Computed values

Compound, Space group, System, Method, Formation energy [eV/atom], expt.
orthorhombic GST124 (GeSb2Te4), "Cmmm, no. 65", spin polarization neglected, r2SCAN+rVV10, -0.01, "GeSb2Te4 (phase not stated): formation enthalpy = -92 kJ/mol, or -0.136 eV/atom"
orthorhombic ordered Al2Ge0.5Si0.5As2, "Pmn21, no. 31", -, DFT-HSE06, -0.46, -